Calculated properties

| crystal | system | theory | remark | result |
|---|---|---|---|---|
| 4H-silicon carbide | sulfur substitutional on silicon, 4H polytype, charge -1, spin 1/2, on the quasi-cubic site of Si, about Cs symmetry, nucleus: C with 4 Si at 1.88 to 1.92 Å, 3.14 Å from the atom with the most spin | PBEsol on HSE06 geometries | - | carbon-13 contact hyperfine coupling 47.6 MHz; ¹³C anisotropic hyperfine parameter b (A∥ = a + 2b) 0.88 MHz; net unpaired spin inside the atomic Voronoi polyhedron 0.013 electrons |
| cubic diamond (carbon) | pair made of substitutional sulfur and substitutional silicon, charge -1, spin 1/2, about Cs symmetry, nucleus: C with 4 C at 1.51 to 1.55 Å, 5.3 Å from the atom with the most spin, mean of 2 alike | r2SCAN on HSE06 geometries | in a test radical the isotropic part was over 25% off the all-electron value | carbon-13 contact hyperfine coupling 22.1 MHz; ¹³C anisotropic hyperfine parameter b (A∥ = a + 2b) 1.05 MHz |